Computed values

Within r2SCAN meta-GGA, SrSnZr2O6 (R3) (at 8 GPa) (remark: doubtful) is found to have a hole mass (harmonic mean over directions) of 2.995 m_e.
HgPb3Te4 (P-43m, no. 215) was studied in MVS, where its hole mass (harmonic mean over directions) equals 0.549 m_e.
Within HSE06 hybrid DFT, cubic sodium niobate (remark: doubtful) is found to have a hole mass (harmonic mean over directions) of 1.500 m_e.
CFN (Pmmn, no. 59) was studied in r2SCAN+D3(BJ), where its hole mass (harmonic mean over directions) equals 2.607 m_e.
C6H11NO2 (P-1, no. 2) (+0.5% uniaxial strain along [010]) was studied in r2SCAN+D3(BJ)-ATM (remark: doubtful: a label or description may not fit the structure that was computed), where its hole mass (harmonic mean over directions) equals 4.301 m_e and its uniaxial stress, positive in tension equals 0.183 GPa.
Within DFT-LDA, C2H9N11O8 (C2/c, no. 15) (at 1.5 GPa) is found to have a hole mass (harmonic mean over directions) of 4.587 m_e.
Within HSE06 hybrid DFT, K2O6PoTi (Fm-3m, no. 225) (remark: doubtful) is found to have a hole mass (harmonic mean over directions) of 1.243 m_e.
Within r2SCAN meta-GGA, SrTiN2O8 (C2/c) (-2.4% biaxial strain in the (100) plane) is found to have a hole mass (harmonic mean over directions) of 1.554 m_e, an energy relative to the unstrained cell of 8.360 meV/atom and a mean in-plane stress, positive in tension of -4.505 GPa.
In experiments on MoSe2 (phase not stated), the hole mass is 0.67 m_e (monolayer, spin-resolved, lighter of two spin-split valence bands). Within DFT-LDA, 3R-molybdenum diselenide (-1% uniaxial strain along [0001]) is found to have a hole mass (harmonic mean over directions) of 0.976 m_e.
CsNa2P (Fm-3m, no. 225) was studied in DFT (PBEsol), where its hole mass (harmonic mean over directions) equals 0.276 m_e, its elastic constant C11 equals 46.24 GPa, its elastic constant C12 equals 11.80 GPa and its elastic constant C44 equals -2.16 GPa.
Within r2SCAN meta-GGA, Ga2N7Sc3Y2 (R3m, no. 160) (at 3 GPa) is found to have a hole mass (harmonic mean over directions) of 0.602 m_e.
CuGaCl4 (I-4) was studied in r2SCAN meta-GGA (remark: doubtful), where its hole mass (harmonic mean over directions) equals 5.341 m_e.
Within vdW-DF-C09, CdO3Sr2 (I4/mmm, no. 139) (remark: doubtful) is found to have a hole mass (harmonic mean over directions) of 1.234 m_e.
Within HSE06 hybrid DFT, HfLaNbO6 (P312, no. 149) (remark: doubtful) is found to have a hole mass (harmonic mean over directions) of 1.865 m_e.
Within r2SCAN meta-GGA, Cu3AuS2 (R32) (+3% uniaxial strain along [0001]) is found to have a hole mass (harmonic mean over directions) of 1.670 m_e, an energy relative to the unstrained cell of 2.141 meV/atom and a uniaxial stress, positive in tension of 1.200 GPa.
C12H12Cl4N2Ni (P-1, no. 2) was studied in rev-vdW-DF2 (remark: doubtful), where its hole mass (harmonic mean over directions) equals 3.998 m_e.
Within r2SCAN meta-GGA, Al6As6GaN (Cm, no. 8) (on the lattice of GaAl6NP6) is found to have a hole mass (harmonic mean over directions) of 0.356 m_e.
Within r2SCAN+D3(BJ), sodium hydrogen selenide (P4mm, no. 99) (remark: doubtful) is found to have a hole mass (harmonic mean over directions) of 1.191 m_e.
cobalt phosphosulfide (P21/c, no. 14) was studied in r2SCAN meta-GGA, where its hole mass (harmonic mean over directions) equals 0.335 m_e, its median energy of the optical transitions equals 3.360 eV and its energy relative to the Pca21 structure equals -2.72 meV/atom.
Within SCAN, S2Sb2Se (R-3m, no. 166) (remark: doubtful) is found to have a hole mass (harmonic mean over directions) of 0.767 m_e.
Within MVS, InKTe (Cmcm, no. 63) is found to have a hole mass (harmonic mean over directions) of 0.180 m_e.
Within r2SCAN-L, CuInMg2S4 (I-42m, no. 121) (remark: doubtful) is found to have a hole mass (harmonic mean over directions) of 0.871 m_e.
Ge3H3LuO6 (R3m, no. 160) was studied in vdW-DF-cx, where its hole mass (harmonic mean over directions) equals 3.137 m_e.
aluminum nitride (Fm-3m, no. 225) (-3% uniaxial strain along [110]) was studied in SCAN+rVV10, where its hole mass (harmonic mean over directions) equals 0.575 m_e, its energy relative to the unstrained cell equals 15.20 meV/atom and its uniaxial stress, positive in tension equals -20.17 GPa.